Calculated properties

Compound & Symmetry & Case & Functional & Remark & Result \\
\hline
bare GaAs(110) & - & Cl atom (bonded to Zr; one of 2 alike) of intact adsorbed ZrCl4, coverage 0.74 per nm² & HSE06 ΔSCF on r²SCAN+rVV10 geometries & not checked against measurements & Cl 2p3/2 XPS chemical shift referenced to the Cl atom bonded to Zr in the free ZrCl$_4$ molecule -2.33 eV \\
β-gallium(III) oxide & - & Ti$_{\mathrm{Ga}}$-Li$_{\mathrm{Ga}}$ pair, charge -1, on the Ga site with 6 O at 1.94 to 2.07 Å, atom: Li with 6 O at 1.96 to 2.33 Å, part of the defect & r2SCAN & - & net Bader charge on Li in the ground state 0.87 e \\
TaB2 & P6/mmm & added Ga atom, having taken the site of one B, which it pushed off & r2SCAN & - & μ(Ga) 0 μB; relaxation volume 22.6 Å3; closest Ga-B contact 1.98 Å \\
InAlP2 (P-4m2) with Ge on 3.12% of the Al sites (3.4×10²⁰ cm⁻³) & - & ordered alloy, periodic array of neutral dopants, at the undoped r2SCAN lattice, no spin-orbit coupling & r2SCAN & not checked against measurements & net magnetisation per impurity atom 0.91 μB; atom-resolved magnetic moment M(Ge) 0.15 μB; magnetic moment on the ligands of Ge 0.28 μB \\